First-principles data

r2SCAN run on tristrontium magnesium disilicate (C2/c, no. 15) finished: electrons per atom (filled shells, Si 3p) = 0.9, band centre from the valence band top (filled shells, Si 3p) = -3.51 eV, electrons per atom (filled shells, O 2p) = 5.3, band centre from the valence band top (filled shells, O 2p) = -2.02 eV
r²SCAN+U run on nickel gallate (P4122, no. 91) finished: net magnetic moment = 0.0 μB per atom